amorphous SiO2 surface bearing 4.1 OH groups per nm², reaction O-[C3H9Si]* + Ir(acac)3 → O-Ir(acac)2* + [C3H9Si]acac (Ir(acac)3 = tris(acetylacetonato)iridium) at a full inhibitor layer of (dimethylamino)trimethylsilane (bound by SiMe3(NMe2) + H* → SiC3H9* + C2H7N; 2.8 per nm²), less one molecule per cell,, 1.45 nm² supercell, gas pressure 10 Pa by transition-state theory on HSE06-D3(BJ)//r2SCAN+rVV10 (remark: not checked against measurements; a higher saddle may lie on the way; one patch of a glass that a learned potential made; the slab has a lower form; with estimated vibrations) => log10 of the rate constant from the adsorbed state in s⁻¹ at 250 °C -21.9
amorphous Al2O3 with 7.2 OH per nm², reaction SiMe3Cl → SiC3H9* + Cl* (SiMe3Cl = chlorotrimethylsilane), 1.11 nm² cell, gas at 10 Pa by transition-state theory on HSE06-D3(BJ)//r2SCAN+rVV10 (remark: r2SCAN+rVV10 missed its lab check on sticking probabilities; one patch of a glass that a learned potential made; the slab has a lower form; with estimated vibrations) => log10 of the rate constant from the adsorbed state in s⁻¹ at 250 °C 2.6